Simulation summary

We ran DFT-r2SCAN on lithium silver calcium fluoride (LiAg24Ca7F48) (Cmm2, #35) and found that its atomic volume is 15.7 Å³ per atom.
We ran DFT-r2SCAN on the β-diniobium nitride(10-11) surface and found that its surface formation energy is 2.72 J m⁻².